Computed values

HfTaGe (Fmmm)
functional: mBEEF
formation energy: -0.50 eV per atom

TaSn3S5Te3 (Pm)
functional: DFT-LDA
remark: doubtful: it includes the strain energy of another functional's geometry
formation energy: -0.45 eV per atom

MgNiO2 (Pmmm)
functional: DFT (PBEsol)
formation energy: -1.74 eV per atom

ordered Ca0.25Sr0.75S (Cmmm)
functional: optB88-vdW
formation energy: -2.45 eV per atom

TaTiSi2 (Amm2)
functional: HSE06 hybrid DFT
formation energy: -0.67 eV per atom

Hf2SiC (P63/mmc)
functional: HSE06 hybrid DFT
formation energy: -0.86 eV per atom

ordered ZnGeP0.5As1.5 (C2)
functional: r2SCAN+D3(BJ)
formation energy: -0.23 eV per atom

GeBiSe3 (R-3)
functional: r2SCAN+rVV10
formation energy: -0.38 eV per atom

Ba2IrO3 (Immm)
functional: r2SCAN meta-GGA
formation energy: -2.12 eV per atom

Mn2FeZn (P4/mmm)
functional: RPA@PBEsol
remark: doubtful: it includes the strain energy of another functional's geometry
formation energy: 0.13 eV per atom

ordered Sr0.5Ca0.5GeTe0.5S1.5 (Pm)
functional: DFT-LDA
remark: doubtful: it includes the strain energy of another functional's geometry
formation energy: -1.08 eV per atom

In2SeBr6 (I4/m)
functional: DFT-LDA
formation energy: -0.66 eV per atom